PBE run on diamond cubic silicon(001) surface (Fd-3m, #227), 12.2-Å-thick slab passivated with hydrogen finished: electron affinity (EA) = 3.87 eV
HSE06 run on Al2As3Ga(100) surface (I-4m2, #119), slab thickness = 8.0 Å finished: electron affinity (EA) = 3.93 eV
rev-vdW-DF2 run on cubic gallium antimonide(110) surface, slab thickness = 13.2 Å finished: electron affinity (EA) = 4.25 eV [measured: electron affinity 4.06 eV (single crystal, (110) face, photoelectric threshold minus gap)]
PBEsol run on Pt3SSe3Te2, 2D sheet (remark: doubtful) finished: electron affinity (EA) = 4.02 eV
r2SCAN run on zincblende gallium(III) phosphide(110) surface, slab thickness = 9.6 Å finished: electron affinity (EA) = 4.30 eV [measured: electron affinity 3.45 eV (single crystal, (110) face, cleaved surface, approximate preliminary value, photoemission)]
PBE run on Ge2Se3Sn(11-20) surface (P3m1, #156), slab thickness = 6.0 Å finished: electron affinity (EA) = 4.10 eV
PBE run on BiS3Sb, 2D sheet finished: electron affinity (EA) = 5.20 eV
LDA run on ordered Ge0.75Si0.25(11-20) surface (R3m, #160), 4.0-Å-thick slab passivated with hydrogen finished: electron affinity (EA) = 3.11 eV